DFT results

Q: What does HISS give for C-site O complexed with H in the vicinity of the interface between SiO$_2$ and basal-plane 4H-SiC (4.2 Å deep in 4H-SiC, interface 1, Si-face (0001) 4H-SiC/SiO$_2$) (remark: one site in one model; shallow levels aren't counted)?
A: The stable charge state q at E$_F$ = E$_V$ (4H-SiC) is 3 e and the stable charge state at the CBM of 4H-SiC is -1 e.